Q: What does PBEsol give for monoclinic Pb6SSe2Te3 (C2/m, monoclinic) (remark: doubtful)?
A: The hole mass (harmonic mean over directions) is 0.102 m_e.